Computed values

compound & system & theory & remark & initial-state ⟨EB(defect) − EB(no defect)⟩ for the O 1s level of the same atoms [eV] \\
\hline
InGaZnO4 (amorphous, low density, 4.75 g/cm³) & 11 non-hydroxyl O atoms (those within 4 Å of the defect) at interstitial H (charge -1; as a hydroxyl; nearest metals Zn at 2.3 Å, In at 2.6 Å, In at 2.7 Å, In at 2.8 Å and Ga at 2.9 Å) & r2SCAN meta-GGA & not checked against measurements; a learned potential made the glass; metals trap two of the electrons, and in HSE06 such forms are almost never as stable as charge +1; includes a lasting rearrangement of the glass; without the cell's charged background, about 0.2 eV higher per unit of positive charge & -0.15 \\